First-principles data

## K₂TaPN₄ [I-4, no. 82]
DFT (r2SCAN) results
⟨q_Bader⟩(K): 0.82 e
⟨q_Bader⟩(Ta): 2.52 e
⟨q_Bader⟩(P): 3.62 e
⟨q_Bader⟩(N): -1.95 e

## LuCr₄Al₈ [I4/mmm, no. 139]
DFT (r2SCAN) results
heat of formation: -0.29 eV/atom

## Pt₂TiSn [Cmcm, no. 63]
DFT (r2SCAN) results
reflectivity for light of wavelength 450 nm: 53 %
reflectivity for light of wavelength 550 nm: 52 %
reflectivity for light of wavelength 633 nm: 54 %
reflectivity for light of wavelength 650 nm: 54 %

## Y3RuIr2 [P-3m1]
DFT (r2SCAN) results
σ_abs/V for a small spherical nanoparticle in water at λ = 400–700 nm: 24 μm²/μm³
σ_abs/V for a small spherical nanoparticle in water at λ = 700–1350 nm: 4.9 μm²/μm³

## AgAl [P4/nmm, no. 129]
DFT (r2SCAN) results
heat of formation: -0.03 eV/atom

## LaYGaSn [Amm2, no. 38]
DFT (r2SCAN) results
density of states at the Fermi level with spin-orbit coupling: 0.42 per eV per atom

## NaTlIBr [R3m]
hybrid DFT (HSE06) results
computed minimum direct band gap: 3.86 eV
computed band gap with SOC: 2.99 eV
computed smallest direct gap including spin–orbit coupling (SOC): 3.53 eV

## TlMgPO₄·6H₂O [Pmn2₁, no. 31]
r2SCAN+rVV10 shifted to the HSE06 gap results
optical absorption edge at 1 μm⁻¹ (direct transitions only): 6.27 eV
computed onset energy in excess of the band gap Eg: 0.15 eV
optical absorption edge at 10 μm⁻¹ (direct transitions only): 6.41 eV
linear absorption coefficient (direct transitions, 589 nm): 0.00 per μm
ideal solar cell efficiency for a 0.5 μm thick absorber with direct absorption only: 0.0 %

## Cu2NpBr6 [P21/c]
r2SCAN+rVV10 results
heat of formation: -1.08 eV/atom

## hexagonal La₂O₂S
GW (G0W0@r2SCAN) results
computed minimum direct band gap: 5.42 eV
spectral weight of the quasiparticle peak at the VBM: 0.78
quasi-particle pole strength at the conduction band bottom: 0.82
computed band gap with SOC: 4.64 eV
computed smallest direct gap including spin–orbit coupling (SOC): 5.39 eV

## C8H6ClFO3 [P21]
r2SCAN+rVV10 results
volume per atom: 10.6 Å³/atom

## YMgCu₂Ga₂ [P-3m1, no. 164]
DFT (r2SCAN) results
remark: metallic, and in good metals electrons carry most of the heat
electronic thermal conductivity LσT at 300 K (Wiedemann–Franz): 44 W/m·K
B/G: 1.72
compressional wave velocity: 5.11 km s⁻¹
transverse acoustic velocity: 2.92 km s⁻¹
average sound velocity: 3.25 km s⁻¹
Debye temperature: 374 K
minimum phonon thermal conductivity: 0.91 W/m·K

## SrAlSi₂ [P-3m1, no. 164]
DFT (r2SCAN) results
electron occupation of the 3p subshell per aluminum atom: 2.0
centre of gravity of the occupied Al 3p states with respect to the Fermi energy: -4.41 eV
electron occupation of the 3p subshell per silicon atom: 3.3
centre of gravity of the occupied Si 3p states with respect to the Fermi energy: -2.93 eV

## RbLiLa₂Se₄ [Cmcm, no. 63]
r2SCAN+SOC results
energy separation of the spin-split valence bands: 0.00 meV
VB spin-splitting coefficient α: 0.00 eV Å
spin splitting ΔCB: 0.00 meV
spin-splitting parameter α of the conduction band: 0.00 eV Å

## Sr7Ca2 [P-62m]
DFT (r2SCAN) results
Sr 4d projected DOS at the Fermi level (states/eV per Sr atom): 0.89
Ca 3d projected DOS at the Fermi level (states/eV per Ca atom): 0.58

## CaMg4Pd [Pmma]
DFT (r2SCAN) results
reflectivity for light of wavelength 450 nm: 75 %
reflectivity for light of wavelength 550 nm: 75 %
reflectivity for light of wavelength 633 nm: 71 %
reflectivity for light of wavelength 650 nm: 71 %

## Cs₂Ag₂SnTe₄ [Fmm2, no. 42]
r2SCAN+rVV10 results
volume per atom: 35.5 Å³/atom

## C₂₂H₂₆O₆S [Amm2, no. 38]
r2SCAN+rVV10 results
hole eff. mass (c direction): 1.6 m₀

## RbS₂IO₈ [C2/m, no. 12]
DFT (r2SCAN) results
heat of formation: -1.28 eV/atom

## Hf₂MoAl [P4/mmm, no. 123]
DFT (r2SCAN) results
position of the reflectivity dip: 630 nm
reflectivity at the dip: 46 %

## La3Au4Ga7 [C2/m]
DFT (r2SCAN) results
electron occupation of the 5d subshell per lanthanum atom: 2.2
centre of gravity of the occupied La 5d states with respect to the Fermi energy: -2.68 eV
electron occupation of the 4f subshell per lanthanum atom: 0.2
centre of gravity of the occupied La 4f states with respect to the Fermi energy: -1.95 eV
electron occupation of the 5d subshell per gold atom: 9.5
centre of gravity of the occupied Au 5d states with respect to the Fermi energy: -5.22 eV

## Heusler Ni₂TiAl
DFT (r2SCAN) results
computed bandgap energy: 0.00 eV
lab value: band gap 0 eV (Heusler, a metal, no gap)

## α-BP₃N₆
r2SCAN+SOC results
energy separation of the spin-split valence bands: 0.00 meV
VB spin-splitting coefficient α: 0.00 eV Å
spin splitting ΔCB: 0.00 meV
spin-splitting parameter α of the conduction band: 0.00 eV Å

## Rb₂PdBrCl₃ [Amm2, no. 38]
r2SCAN+rVV10 results
bulk modulus B: 15 GPa

## K2AgU2Se6 [C2/m]
r2SCAN+rVV10 results
heat of formation: -1.30 eV/atom

## Ti₂RhPd₂ [Cmcm, no. 63]
DFT (r2SCAN) results
remark: elastically unstable
D_calc: 9.08 g/cm^3

## KMg₃AlSi₃O₁₀(OH)₂ [P1, no. 1]
DFT (r2SCAN) results
bandgap (r2SCAN, SOC not included): 5.04 eV

## KLi₂Au₂As₂ [R-3m, no. 166]
DFT (r2SCAN) results
interband contribution to ε2 at 0.5 eV: 2.4
interband contribution to ε2 at 0.75 eV: 0.58
interband contribution to ε2 at 1 eV: 6.2
interband contribution to ε2 at 1.25 eV: 15
interband contribution to ε2 at 1.5 eV: 12
interband contribution to ε2 at 2 eV: 7.7

## LaMnNiSi₂ [I-4m2, no. 119]
DFT (r2SCAN) results
magnetization M: 0.80 μB per atom

## Ru(TeO3)2 [P21/c]
DFT (r2SCAN) results
Néel transition temperature: 24 K
magnetic ordering temperature in the mean-field approximation: 32 K
paramagnetic Curie–Weiss temperature: -26 K
total magnon bandwidth W_mag: 8.7 meV
maximum spin wave speed c_max: 5.1 km s⁻¹
slowest magnon speed: 2.7 km s⁻¹

## Y8Si3PTe4 [R-3m]
r2SCAN+rVV10 results
⟨q_Bader⟩(Y): 1.74 e
⟨q_Bader⟩(Si): -2.12 e
⟨q_Bader⟩(P): -1.97 e
⟨q_Bader⟩(Te): -1.39 e

## LaCuBr4 [C2/c]
r2SCAN+rVV10 results
energy above the ground-state hull: 46 meV/atom
crystal binding energy relative to isolated atoms: 3.99 eV/atom
D_calc: 4.95 g/cm^3